{"formula": "gaseous SiHMe(OEt)2⁺", "case": "doublet, cation of: diethoxy(methyl)silane (DEMS)", "xc": "ωB97X-D3(BJ)", "largest C-Si-O angle [degrees]": 103, "smallest H-Si-O angle [degrees]": 114, "largest H-Si-O angle [degrees]": 119, "O-Si-O angle [degrees]": 118}
{"formula": "gaseous SiMe3(OMe)⁺", "case": "doublet, cation of: methoxytrimethylsilane", "xc": "ωB97X-D3(BJ)", "largest C-Si-O angle [degrees]": 118}